First-principles data

double perovskite DyBa₂SbO₆(3 1 1) slab / r2SCAN (remark: may be polar) / specific surface energy: 1.52 J/m^2
Cu₆Pd₁₂Sb(213̄1) slab in R3̄ / r2SCAN / specific surface energy: 1.50 J/m^2
Al₆NiLa(1 1 3) slab in P4/mmm, no spin / r2SCAN / specific surface energy: 1.33 J/m^2
Ti₅Ga₂N₃(011̄2) slab in R3̄m / r2SCAN / specific surface energy: 1.71 J/m^2
VSe2I2 in C2/m, (010) surface / r2SCAN+rVV10 / specific surface energy: 0.21 J/m^2
Y₁₆Mo₁₅O₄₈As(1 2 1) slab in P1̄ / r2SCAN+U / specific surface energy: 1.51 J/m^2
Ga₉Ni₂Ca₃(0 3 1) slab in Immm, no spin / r2SCAN+rVV10 / specific surface energy: 1.19 J/m^2
Al₂V₅C₃(011̄5) slab in R3̄m / r2SCAN / specific surface energy: 2.39 J/m^2